tetragonal ordered Ba0.5Sr0.5HfO3 (space group #123) (+1.2% uniaxial strain parallel to [110]) was studied in PBEsol, where its me* equals 0.47 m_0.

Within GLLB-SC, trigonal Sn2GeSeTe2 (space group #156) (under biaxial strain of -0.5% in the (0001) plane) is found to have a me* of 0.15 m_0.

Within PBE+D3(BJ), trigonal ordered AlSe0.75S0.25 (space group #156) is found to have a me* of 0.48 m_0.

tetragonal ordered Ba0.5Sr0.5TiO3 (space group #123) (-1.2% uniaxial strain parallel to [100]) was studied in RPBE, where its me* equals 0.60 m_0.

trigonal CaMg2Sb2 (space group #164) (under uniaxial strain of +2.4% in the [1-100] direction, other dimensions fixed) was studied in PBE+D3, where its me* equals 0.27 m_0.

Al3PAs2 (space group C2221) was studied in PBE+D4 (remark: doubtful), where its me* equals 0.37 m_0.

Within mBJ, monoclinic ordered CuInS1.5Se0.5 (space group #5) is found to have a me* of 0.14 m_0.

cubic CdTe2 (space group #205) was studied in LDA (remark: doubtful: the gap is so narrow that the bands may be inverted), where its me* equals 0.20 m_0.

monoclinic Sc2AlN3 (space group #12) was studied in PBEsol (remark: doubtful: the gap is so narrow that the bands may be inverted), where its me* equals 0.27 m_0.

orthorhombic SnWO5 (space group #26) (+1% uniaxial strain parallel to [001]) was studied in r2SCAN+SOC, where its me* equals 1.24 m_0.

Within PBEsol+D3(BJ), trigonal CdZn5S4Se2 (space group #156) is found to have a me* of 0.12 m_0.

rhombohedral ordered Hf0.2Zr0.8O2 (space group #166) was studied in PBE, where its me* equals 0.90 m_0.

Within r2SCAN+rVV10, monoclinic LaScTa2S8 (space group #8) (remark: doubtful) is found to have a me* of 0.57 m_0.

Within PBEsol, monoclinic KSc2AgS4 (space group #10) is found to have a me* of 0.68 m_0.

Within LDA+U, BaPbTi2O6 (space group I4mm) (remark: doubtful) is found to have a me* of 0.71 m_0.

cubic RbLiSe (space group #216) was studied in SCAN, where its me* equals 0.33 m_0.

CdZnSSe (space group P3m1) (+1.5% biaxial strain in the (0001) plane, other dimensions held) was studied in r2SCAN, where its me* equals 0.14 m_0.

Within LDA, rock-salt RbBr (space group Fm-3m) (-3% uniaxial strain along [001], other dimensions held) is found to have a me* of 0.35 m_0.

ScGa2In3N6 (space group C2/m) (+3% uniaxial strain along [001]) was studied in PBEsol, where its me* equals 0.13 m_0.

hexagonal BaHfSi3O9 (space group #188) (under biaxial strain of +1.6% in the (0001) plane) was studied in PBEsol, where its me* equals 0.56 m_0.

MgAlSe2I (space group P2/m) was studied in PBE, where its me* equals 0.17 m_0.

Within r2SCAN, clinoenstatite (MgSiO3) is found to have a me* of 0.44 m_0.

Within PBE, cubic YAl3N4 (space group #221) is found to have a me* of 0.32 m_0.

Within RPBE, orthorhombic Ca3AsSb (space group #25) (under biaxial strain of -1% in the (001) plane) is found to have a me* of 0.80 m_0.